Simulation summary

HfNTi [P3m1, No. 156], C_N, 1/9 substitution by hybrid DFT (HSE06) -> density of electronic states g(E) within roughly 0.4 eV on either side of the Fermi level 0.524 states/eV per atom
Pd3SiSr [C2/m, No. 12] by rev-vdW-DF2 -> density of electronic states g(E) within roughly 0.4 eV on either side of the Fermi level 0.404 states/eV per atom
AgRh3Sb4Sr2 [P-4m2, No. 115], neutral v_Rh (4-fold site), cell size N_atoms = 30 by DFT-PBEsol -> density of electronic states g(E) within roughly 0.4 eV on either side of the Fermi level 0.530 states/eV per atom
CoFe2Ni2Pd2 [Pm, No. 6] by DFT (r2SCAN) -> density of electronic states g(E) within roughly 0.4 eV on either side of the Fermi level 0.880 states/eV per atom, spin polarization around the Fermi energy -69.46 %, largest single-site spin moment (m_max) 2.996 μ_B